| Crystal | Symmetry | Functional | Cohesive energy by diffusion Monte Carlo [eV per atom] | experimental value |
|---|---|---|---|---|
| boron oxide | Cc | diffusion Monte Carlo on cohesion (with LDA's fixed nodes) | 6.63 | B2O3 (phase not stated): cohesive energy = 3145.7 kJ/mol, or 6.5206 eV per atom (298.15 K, enthalpy of atomisation at 298 K) |
| Zn2InAsN4 | I-42m | diffusion Monte Carlo on cohesion (with LDA's fixed nodes) | 3.59 | - |
| Ca3AsP | R3c | diffusion Monte Carlo on cohesion (with LDA's fixed nodes) | 3.56 | - |
| AlB3C3 | Pnma | diffusion Monte Carlo on cohesion (with LDA's fixed nodes) | 6.42 | - |
| cubic aluminum phosphide | - | diffusion Monte Carlo on cohesion (with LDA's fixed nodes) | 4.21 | cohesive energy = 198 kcal/mol (zincblende) |
| Sc2CHF | P3m1 | diffusion Monte Carlo on cohesion (with LDA's fixed nodes) | 5.28 | - |
| germanium disulfide | Cc | diffusion Monte Carlo on cohesion (with LDA's fixed nodes) | 3.45 | GeS2 (phase not stated): cohesive energy = 3.63 eV per atom (heats of formation) |
| β-tellurium dioxide | - | diffusion Monte Carlo on cohesion (with LDA's fixed nodes) | 3.48 | TeO2 (P41212): cohesive energy = 3.57 eV per atom (heats of formation) |